Calculated properties

When a (100)-oriented surface of orthorhombic PtNiSi2 (Pmn2_1) (film thickness 3.5 Å) is calculated with PET-OMat-S (machine-learned potential), the surface energy is 1.43 J m-2.
When the V_Si[0] defect in stishovite (SiO2) (24-atom host supercell, Si-rich regime) is calculated with LDA (remark: doubtful: it includes the strain energy of another functional's geometry), the formation energy is 14.70 eV.
We ran PBEsol on tetragonal Pb4Hf2TiSnO12 (I4mm) and found that its cell volume per atom is 13.6 A^3/atom.
We ran SevenNet-l3i5 (machine-learned potential) on a (11-20)-oriented surface of hexagonal NbMoN2 (P-6m2) (film thickness 7.3 Å) and found that its surface energy is 1.29 J m-2.
When a sheet of InSbSeTe2 (R3m) (1 layer) is calculated with PBE+D3(BJ) (remark: doubtful), the ionization potential is 5.43 eV.
When a sheet of BiNbC2 (R3m) (3 layers) is calculated with optB88-vdW (remark: doubtful), the WF is 5.94 eV.
When the V_N[0] defect (next to 3 Hf and 2 Mo) in hexagonal HfMoN2 (P-6m2) (32 atoms per supercell) is calculated with r²SCAN, the average outward displacement of the defect's nearest neighbors is -0.077 angstrom and the largest atomic shift in the host crystal is 0.120 angstrom.
When a sheet of MoSeTe (P21/m) (1 layer) is calculated with LDA, the N(E) within ~0.2 eV of EF is 0.339 states/eV per atom.
We ran r2SCAN+rVV10 on the Ga_In[0] defect (site 3 of 3) in trigonal In3GaSe4 (P3m1) (32-atom cell, chemical potentials of the pure elements) and found that its formation energy is 0.02 eV.
When orthorhombic In5P2Sb3 (Imm2) is calculated with r²SCAN, the a is 4.455 angstrom, the lattice parameter b is 22.23 angstrom, the c is 6.280 angstrom, the ρ is 5.348 g/cm^3, the nearest-neighbor distance averaged over all atoms is 2.649 angstrom and the average distance from In to its 4 nearest neighbors is 2.729 angstrom.
We ran optB86b-vdW on monoclinic W3MoTe8 (Pm) (remark: doubtful: it includes the strain energy of another functional's geometry) and found that its E_f is -0.11 eV atom⁻¹.
When a (110)-oriented surface of tetragonal Ti2AgIn (P4mm) (film thickness 9.3 Å) is calculated with LDA, the WF is 4.36 eV.
When the W_Ti defect in vacancy-ordered double perovskite Rb2TiCl6 (site fraction 1/4) is calculated with HSE06, the calculated widest DOS gap near the Fermi level EF is 1.930 eV, the calculated gap between the highest occupied and lowest unoccupied levels is 1.439 eV, the net μ_spin per cell is 2 Bohr magnetons and the maximum atom-resolved spin moment is 1.198 Bohr magnetons.
When the P_C defect (site 2 of 2) in rhombohedral Hf4C3N (R-3m) (site fraction 1/12) is calculated with PBEsol, the energy of substitution is 1.00 eV.
We ran r2SCAN+rVV10 on a two-dimensional crystal of monoclinic AlBr3 (C2/m) (3 layers thick) and found that its ionization potential is 7.26 eV.
We ran PBE on a neutral Zr vacancy in ZrTaSi2 (R-3m) (28-atom cell) and found that its N(E) within ~0.4 eV of EF is 0.539 states/eV per atom.